Calculated properties

At the rev-vdW-DF2 level, substitutional Cr on the Se site in freestanding 2H-WSe2 monolayer (remark: a lower bound, as the guest's own compounds aren't counted; not checked against measurements) shows a formation energy of the neutral defect under W-rich conditions, with μ_Cr referenced to bcc Cr of 3.53 eV and a formation energy of the neutral defect under Se-rich conditions, with μ_Cr referenced to bcc Cr of 4.27 eV.
At the RPBE//rev-vdW-DF2 level, the reaction SiH2* → SiH* + H* on Ru/Si-terminated CsCl-type RuSi(110) shows an intrinsic activation energy of the surface step, from the adsorbed reactant of 0.57 eV.
At the scalar-relativistic CCSD(T) level, an isolated pair of neutral He and Kr atoms (lowest electronic state found, relative to the separate atoms) (remark: the same calculation in r2SCAN missed its lab check on noble gases' repulsion below 80 eV; less sure, as one determinant describes the pair poorly) shows an interaction potential at an internuclear distance of 0.9 Å of 34.79 eV.
According to r2SCAN+rVV10, Ru adatom on freestanding h-BN monolayer with a one-ring, six-atom pore, 6 rim atoms each bonded to one H (remark: this method missed its lab check; a lower site may be missing; the atom pulls one of the sheet's from its place; a lower state that displaces an atom of the sheet isn't counted) has a depth of the deepest binding site below the free-atom energy (positive if bound) of 1.74 eV, a formation energy at the most stable site, referenced to bulk Ru of 4.94 eV and a most favorable site energy, adatom on the perfect sheet as reference of -0.85 eV.